{"formula": "CGe2Si4", "sg": "Cm", "case": "germanium-site gallium (Ga_Ge) (next to 2 Ge and 2 Si), Ga doping level: 12.5%", "xc": "PBE+D3", "N(E) within ~0.4 eV of EF [states/eV per atom]": 0.086}
{"formula": "ordered NaCl0.6Br0.4", "sg": "C2/m", "case": "(001) surface plane, 12.8 Å thick", "xc": "PBE+D3", "computed lowest direct band-gap energy E_dir [eV]": 4.543}